DFT results

Zn₂Mg₂SeTe₃ in P-4m2, tetragonal; PBEsol; conduction-band effective mass 0.14 m₀
Cd2Be4S3Se3 in P3m1; PBEsol+D3(BJ); conduction-band effective mass 0.25 m₀
Mg₃PbSe₂Te₂ in Amm2, orthorhombic; PBEsol; conduction-band effective mass 0.29 m₀
BiPbF₅ in C2/c, monoclinic; WC; conduction-band effective mass 0.53 m₀
Rb₂SF₄Cl₂ in I4/m, tetragonal; HSE06 (remark: doubtful); conduction-band effective mass 1.60 m₀
MgCd₂S₂Te in I-4m2, tetragonal; PBEsol; conduction-band effective mass 0.13 m₀
Y3CuO6 in P-1; r2SCAN+D3(BJ)-ATM; conduction-band effective mass 2.05 m₀
ordered SnSe₁.₅S₀.₅ in C2, monoclinic; r2SCAN; conduction-band effective mass 0.29 m₀
SnGaNaO₄ in I-4, tetragonal; PBEsol; conduction-band effective mass 0.39 m₀
Cs2Mg2Si2O7 in P-31m; LAK; conduction-band effective mass 0.40 m₀
Bi₂Pb₂STe₄ in R3m, rhombohedral; mBEEF; conduction-band effective mass 0.35 m₀
Br₄I₃Cl in Imm2, orthorhombic; rVV10; conduction-band effective mass 1.01 m₀
YScN₂ in Pmmm, orthorhombic; LAK (remark: doubtful); conduction-band effective mass 0.24 m₀
NaZnP in P-6m2; AM05; conduction-band effective mass 0.40 m₀
Li₂Ca₂SeTeF₂ in P4mm, tetragonal; LDA; conduction-band effective mass 0.37 m₀
Cs2KRhCl6 in Fm-3m; r2SCAN; conduction-band effective mass 0.97 m₀
Ba2CaCdC4O12 in Pm; PBEsol+D3(BJ) (remark: doubtful); conduction-band effective mass 0.98 m₀
ordered Ge₀.₁₂₅Si₀.₈₇₅C in R3m, rhombohedral; r2SCAN; conduction-band effective mass 0.56 m₀
yttrium monoaluminate (YAlO₃) in R32, rhombohedral; optB88-vdW; conduction-band effective mass 0.54 m₀
Al₂BiLaO₆ in R3, rhombohedral; WC (remark: doubtful); conduction-band effective mass 0.36 m₀
ZnCdMg₂Te₄ in I-42m, tetragonal; r2SCAN; conduction-band effective mass 0.16 m₀
MoNa₂O₂Se₂ in C2/c, monoclinic; PBEsol; conduction-band effective mass 1.12 m₀
ScRbSe₂ in R-3m, rhombohedral; vdW-DF; conduction-band effective mass 0.81 m₀
PbMg2H6 in P4/mmm; LAK; conduction-band effective mass 0.42 m₀
GaInMgTe₂S₂ in P1, triclinic; TASK (remark: doubtful); conduction-band effective mass 0.36 m₀
RbK₅OTe₂ in I4mm, tetragonal; r2SCAN; conduction-band effective mass 0.33 m₀
In₂SrBa₂P₄ in C2/m, monoclinic; r2SCAN; conduction-band effective mass 0.32 m₀
aluminium monoxycarbide (Al₂CO) in I-42d, tetragonal; rMS-RPBEl; conduction-band effective mass 0.37 m₀
TaSr₂NO₃ in Cmcm, orthorhombic; LDA (remark: doubtful); conduction-band effective mass 0.27 m₀
Au₂RbCsTe₂Se₄ in C2, monoclinic; r2SCAN+D3(BJ)-ATM; conduction-band effective mass 0.38 m₀
ordered InSe₀.₅S₂.₅ in P1, triclinic; optB86b-vdW; conduction-band effective mass 0.41 m₀
BiMg₂SbO₆ in R-3, rhombohedral; r2SCAN; conduction-band effective mass 0.39 m₀